Calculated properties

Formula, Space group, Functional, Result
CsNi2F6, "Fd-3m, cubic", r2SCAN+U, minimum Ni–F interatomic distance 1.92 Å; minimum Cs–F interatomic distance 3.12 Å
ZrPN3, "C2/c, monoclinic", DFT (r2SCAN), minimum P–N interatomic distance 1.59 Å; minimum Zr–N interatomic distance 2.06 Å
YbMoO4Cl, "P-1, triclinic", DFT (r2SCAN), minimum Mo–O interatomic distance 1.75 Å; minimum Yb–O interatomic distance 2.23 Å; minimum Yb–Cl interatomic distance 2.68 Å
BiSb3S6, P21/m, r2SCAN+rVV10, minimum Sb–S interatomic distance 2.43 Å; minimum Bi–S interatomic distance 2.77 Å
Zr3CN2, "P-3m1, trigonal", DFT (r2SCAN), minimum Zr–N interatomic distance 2.29 Å; minimum Zr–C interatomic distance 2.31 Å
InCr4S8, F-43m, DFT (r2SCAN), minimum Cr–S interatomic distance 2.35 Å; minimum In–S interatomic distance 2.44 Å
SrIn, "Fdd2, orthorhombic", DFT (r2SCAN), NN In–In separation 3.11 Å; minimum Sr–In interatomic distance 3.35 Å
Zr5Al2C3, "R-3m, rhombohedral", DFT (r2SCAN), minimum Zr–C interatomic distance 2.26 Å; minimum Zr–Al interatomic distance 3.05 Å